Q: What does TASK give for zinc-blende InP [F-43m] (+6.75% shear strain between [001] and [110])?
A: The computed Eg (direct) is 1.442 eV.
In experiments on unstrained InP (sphalerite, F-43m), the band gap is 1.35 eV (at Γ).

Task: estimate the DFT (LDA) result for L12 TaRh3.
Answer: K0 315 GPa